PBE gives hexagonal NiEr₂As₂ (P6₃/mmc, hexagonal) an energy of formation of -1.23 eV per atom. PBE+D3(BJ) predicts that orthorhombic AuLi₂F₅ (Cmcm, orthorhombic) (remark: doubtful) has a mean electron mass of 2.08 electron masses. MACE-MPA-0 (machine-learned potential) predicts that antiperovskite Ca₃NBi has a longitudinal speed of sound in a polycrystal of 4.664 km/s, a transverse speed of sound in a polycrystal of 2.870 km/s and an elastic Debye temperature of 327.6 K. LDA predicts that tetragonal CuAgNb₂ (P4mm, tetragonal) has a volume of 15.7 Å³ per atom.